{"formula": "MgTe", "case": "thin film exposing the (110) face, ~12 Å thick, outermost Te replaced by Se", "xc": "HSE06@PBE", "theoretical minimum vertical band gap [eV]": 1.443}
{"formula": "hexagonal InN(11-20) surface", "case": "10.6 Å thin film", "experiment": "bulk InN (P63mc): band gap = 0.7 eV (300 K, direct)", "xc": "r²SCAN", "theoretical minimum vertical band gap [eV]": 0.626}
{"formula": "Sb2Se3", "sg": "Pnma, No. 62", "case": "2D sheet, layer number N = 1", "experiment": "bulk Sb2Se3 (orthorhombic, Pnma): smallest direct gap = 1.17 eV (298 K)", "xc": "LDA", "theoretical minimum vertical band gap [eV]": 0.867}
{"formula": "SbTe2Tl", "sg": "R-3m, No. 166", "xc": "HSE06@PBE", "theoretical minimum vertical band gap [eV]": 0.404}
{"formula": "S4Se2Sn3", "sg": "P-1, No. 2", "case": "2D sheet, 2-layer stack", "xc": "r2SCAN+D3(BJ)", "theoretical minimum vertical band gap [eV]": 1.635}
{"formula": "GeSi3", "sg": "R3m, No. 160", "xc": "GGA-PBEsol", "theoretical minimum vertical band gap [eV]": 1.063}
{"formula": "AgKO4Y2(010) surface", "sg": "C2/m, No. 12", "case": "5.1 Å thin film", "xc": "GGA-PBE", "theoretical minimum vertical band gap [eV]": 1.234}
{"formula": "Ge3Si2Sn(100) surface", "sg": "I-4m2, No. 119", "case": "d_slab = 6.1 Å, hydrogen termination", "xc": "GGA-PBEsol", "theoretical minimum vertical band gap [eV]": 0.989}